r2SCAN ΔSCF on r2SCAN+rVV10 geometries predicts that a surface Zn atom (bonded to 3 O, and to C of the adsorbate; 1.0 Å below the adsorbate-free surface's top heavy atom) beside reacted GaEt3 (split into C4H10Ga (on O) and C2H5 (on Zn)) on hydroxylated (0001) surface of wurtzite ZnO with 5.6 bridging OH groups per nm² (coverage 0.92 × 10¹⁴ cm⁻²) (remark: its lab check passed, but had no case like this; the slab has an unscreened polarization field; other products may be lower) has a final-state component of the Zn 2p3/2 CLS (referenced to the substrate line) of -0.28 eV.